SevenNet-0 (machine-learned potential) gives Mn2TiO6 [P-31m] (remark: not the ground state) an elastic stiffness constant C44 of 98.72 GPa, a Poisson's ratio (Voigt–Reuss–Hill average) of 0.334, a speed of sound (longitudinal, polycrystalline) of 8.616 km/s, a transverse wave speed cT in a polycrystalline solid of 4.301 km/s and a Debye characteristic temperature from elastic data of 668.9 K.

MACE-MPA-0 (machine-learned potential) gives NaBVO4 [I-4] an elastic stiffness constant C44 of 13.67 GPa, a Poisson's ratio (Voigt–Reuss–Hill average) of 0.335, a speed of sound (longitudinal, polycrystalline) of 5.391 km/s, a transverse wave speed cT in a polycrystalline solid of 2.685 km/s and a Debye characteristic temperature from elastic data of 384.2 K.

PET-OMAD-S (machine-learned potential) predicts that Mo2BP [P63/mmc] has an elastic stiffness constant C44 of 173.9 GPa, a Poisson's ratio (Voigt–Reuss–Hill average) of 0.322, a speed of sound (longitudinal, polycrystalline) of 6.737 km/s, a transverse wave speed cT in a polycrystalline solid of 3.455 km/s and a Debye characteristic temperature from elastic data of 494.2 K.

MACE-MPA-0 (machine-learned potential) gives VNbC2 [P-6m2] an elastic stiffness constant C44 of 95.18 GPa and a Poisson's ratio (Voigt–Reuss–Hill average) of 0.380.

Stillinger-Weber (force field) gives CdZn4S5 [R3m] an elastic stiffness constant C44 of 24.91 GPa, a Poisson's ratio (Voigt–Reuss–Hill average) of 0.336, a speed of sound (longitudinal, polycrystalline) of 5.265 km/s, a transverse wave speed cT in a polycrystalline solid of 2.617 km/s and a Debye characteristic temperature from elastic data of 318.3 K.

PET-OMAD-S (machine-learned potential) predicts that GaAg2BSe4 [I-4] has an elastic stiffness constant C44 of 16.28 GPa, a Poisson's ratio (Voigt–Reuss–Hill average) of 0.382, a speed of sound (longitudinal, polycrystalline) of 3.894 km/s, a transverse wave speed cT in a polycrystalline solid of 1.704 km/s and a Debye characteristic temperature from elastic data of 206.3 K.

PET-OMAD-S (machine-learned potential) gives Ir2SrSi2 [I4/mmm] an elastic stiffness constant C44 of 87.65 GPa, a Poisson's ratio (Voigt–Reuss–Hill average) of 0.201, a speed of sound (longitudinal, polycrystalline) of 4.780 km/s, a transverse wave speed cT in a polycrystalline solid of 2.926 km/s and a Debye characteristic temperature from elastic data of 370.5 K.

DFT-PBEsol predicts that Na2BaP2 [I4/mmm] has an elastic stiffness constant C44 of 27.37 GPa, a Poisson's ratio (Voigt–Reuss–Hill average) of 0.211, a speed of sound (longitudinal, polycrystalline) of 4.715 km/s, a transverse wave speed cT in a polycrystalline solid of 2.852 km/s and a Debye characteristic temperature from elastic data of 324.3 K.

DFT-PBEsol gives Al2Co [Fm-3m] an elastic stiffness constant C44 of 49.09 GPa, a Poisson's ratio (Voigt–Reuss–Hill average) of 0.315, a speed of sound (longitudinal, polycrystalline) of 6.775 km/s, a transverse wave speed cT in a polycrystalline solid of 3.521 km/s and a Debye characteristic temperature from elastic data of 479.2 K.

PET-OMat-S (machine-learned potential) predicts that Al2Ga2InP5 [I-4m2] has an elastic stiffness constant C44 of 56.25 GPa, a Poisson's ratio (Voigt–Reuss–Hill average) of 0.255, a Vickers hardness HV from an empirical formula of 6.618 GPa, a speed of sound (longitudinal, polycrystalline) of 6.158 km/s, a transverse wave speed cT in a polycrystalline solid of 3.533 km/s and a Debye characteristic temperature from elastic data of 417.6 K.

DFT-PBEsol gives SnPtLaLi [F-43m] an elastic stiffness constant C44 of 41.92 GPa, a Poisson's ratio (Voigt–Reuss–Hill average) of 0.307, a speed of sound (longitudinal, polycrystalline) of 3.949 km/s, a transverse wave speed cT in a polycrystalline solid of 2.086 km/s and a Debye characteristic temperature from elastic data of 254.6 K.

SevenNet-0+D3(BJ) (machine-learned potential) gives CsCd4P2As [P4/mmm] an elastic stiffness constant C44 of 6.89 GPa, a Poisson's ratio (Voigt–Reuss–Hill average) of 0.345, a speed of sound (longitudinal, polycrystalline) of 2.751 km/s, a transverse wave speed cT in a polycrystalline solid of 1.339 km/s and a Debye characteristic temperature from elastic data of 150.8 K.

PET-OMat-S (machine-learned potential) predicts that LaCsSeTe [R3m] has an elastic stiffness constant C44 of 15.29 GPa, a Poisson's ratio (Voigt–Reuss–Hill average) of 0.265, a speed of sound (longitudinal, polycrystalline) of 3.078 km/s, a transverse wave speed cT in a polycrystalline solid of 1.741 km/s and a Debye characteristic temperature from elastic data of 168.1 K.

DFT-PBEsol gives Ga5InSb3As3 [P3m1] an elastic stiffness constant C44 of 25.63 GPa, a Poisson's ratio (Voigt–Reuss–Hill average) of 0.263, a Vickers hardness HV from an empirical formula of 4.788 GPa, a speed of sound (longitudinal, polycrystalline) of 4.235 km/s, a transverse wave speed cT in a polycrystalline solid of 2.401 km/s and a Debye characteristic temperature from elastic data of 266.6 K.

PET-OMAD-S (machine-learned potential) gives ordered Hf0.5Ti0.5B2 [P6/mmm] an elastic stiffness constant C44 of 227.8 GPa, a Poisson's ratio (Voigt–Reuss–Hill average) of 0.118, a speed of sound (longitudinal, polycrystalline) of 8.043 km/s, a transverse wave speed cT in a polycrystalline solid of 5.293 km/s and a Debye characteristic temperature from elastic data of 827.5 K.

PET-OMat-S (machine-learned potential) predicts that NiCo2YB [P4/mmm] has an elastic stiffness constant C44 of 35.81 GPa, a Poisson's ratio (Voigt–Reuss–Hill average) of 0.318, a speed of sound (longitudinal, polycrystalline) of 5.756 km/s, a transverse wave speed cT in a polycrystalline solid of 2.975 km/s and a Debye characteristic temperature from elastic data of 427.8 K.

PET-OMat-S (machine-learned potential) gives Al2CuRu [R3m] an elastic stiffness constant C44 of 58.51 GPa, a Poisson's ratio (Voigt–Reuss–Hill average) of 0.299, a speed of sound (longitudinal, polycrystalline) of 5.755 km/s, a transverse wave speed cT in a polycrystalline solid of 3.080 km/s and a Debye characteristic temperature from elastic data of 423.9 K.

PET-OMAD-S (machine-learned potential) gives CdPb3S2Se2 [R3m] an elastic stiffness constant C44 of 30.80 GPa, a Poisson's ratio (Voigt–Reuss–Hill average) of 0.339, a speed of sound (longitudinal, polycrystalline) of 3.239 km/s, a transverse wave speed cT in a polycrystalline solid of 1.597 km/s and a Debye characteristic temperature from elastic data of 181.6 K.

MACE-MPA-0+D3(BJ) (machine-learned potential) predicts that Ca3BPO3 [P63/mmc] has an elastic stiffness constant C44 of 29.33 GPa, a Poisson's ratio (Voigt–Reuss–Hill average) of 0.226, a speed of sound (longitudinal, polycrystalline) of 6.646 km/s, a transverse wave speed cT in a polycrystalline solid of 3.953 km/s and a Debye characteristic temperature from elastic data of 519.5 K.

PET-MAD-S 1.6 (machine-learned potential) predicts that ordered HgS0.75Se0.25 [I4/mmm] has an elastic stiffness constant C44 of 23.59 GPa, a Poisson's ratio (Voigt–Reuss–Hill average) of 0.386, a speed of sound (longitudinal, polycrystalline) of 3.131 km/s, a transverse wave speed cT in a polycrystalline solid of 1.351 km/s and a Debye characteristic temperature from elastic data of 162.4 K.

MACE-MPA-0 (machine-learned potential) gives InZn2Zr3 [P4/mmm] an elastic stiffness constant C44 of 70.61 GPa, a Poisson's ratio (Voigt–Reuss–Hill average) of 0.315, a speed of sound (longitudinal, polycrystalline) of 4.492 km/s, a transverse wave speed cT in a polycrystalline solid of 2.334 km/s and a Debye characteristic temperature from elastic data of 287.4 K.

DFT-PBEsol gives WNbMo4 [P-3m1] an elastic stiffness constant C44 of 136.9 GPa, a Poisson's ratio (Voigt–Reuss–Hill average) of 0.309, a speed of sound (longitudinal, polycrystalline) of 6.061 km/s, a transverse wave speed cT in a polycrystalline solid of 3.186 km/s and a Debye characteristic temperature from elastic data of 423.5 K.

DFT-PBEsol gives Zn2Cd2S3Te [R3m] an elastic stiffness constant C44 of 12.92 GPa, a Poisson's ratio (Voigt–Reuss–Hill average) of 0.359, a speed of sound (longitudinal, polycrystalline) of 4.058 km/s, a transverse wave speed cT in a polycrystalline solid of 1.903 km/s and a Debye characteristic temperature from elastic data of 221.5 K.

PET-OMAD-S (machine-learned potential) gives YAgS2 [P3m1] an elastic stiffness constant C44 of 13.40 GPa, a Poisson's ratio (Voigt–Reuss–Hill average) of 0.360, a speed of sound (longitudinal, polycrystalline) of 4.487 km/s, a transverse wave speed cT in a polycrystalline solid of 2.096 km/s and a Debye characteristic temperature from elastic data of 249.7 K.